Computed values

ZrRhPdAu (Pmmm, no. 47) / MACE-MPA-0 (machine-learned potential) / V/N 16.6 Å³ per atom
CdAuSn (F-43m, no. 216) / SevenNet-0 (machine-learned potential) / V/N 24.6 Å³ per atom
Ti4CO (P2/m) / HSE / V/N 12.4 Å³ per atom
LaW$_{2}$Ge$_{2}$C (P4/mmm, no. 123) / MS1 / V/N 16.8 Å³ per atom
Cs$_{2}$K$_{2}$Mg$_{4}$Sb$_{3}$As (I4mm, no. 107) / GGA-PBEsol / V/N 32.5 Å³ per atom
HfCoV$_{2}$Ge$_{2}$ (I4mm, no. 107) / HSE / V/N 15.0 Å³ per atom
RbKS$_{5}$ (Cm, no. 8), under 3 GPa / r²SCAN / V/N 25.4 Å³ per atom
Mg$_{2}$HgZnSeTe$_{3}$ (Cm, no. 8) / SOGGA / V/N 30.3 Å³ per atom
Pd$_{2}$CuIn (P4/mmm, no. 123) / GGA-PBEsol / V/N 15.0 Å³ per atom
Mo$_{4}$ZnAlC$_{2}$ (P-6m2, no. 187) / GGA-PBEsol / V/N 13.0 Å³ per atom
ZrSiC$_{2}$ (P3m1, no. 156), under 7.5 GPa / r²SCAN / V/N 12.8 Å³ per atom
Sc4C3 (I-43d) / SevenNet-l3i5 (machine-learned potential) / V/N 13.5 Å³ per atom